1. cubic In (Fm-3m): GGA-PBE B0 35 GPa [experiment: In (fct, I4/mmm): bulk modulus = 41.1 GPa]
2. trigonal In3AlAs4 (P3m1): PET-OMAD-S (machine-learned potential) B0 56 GPa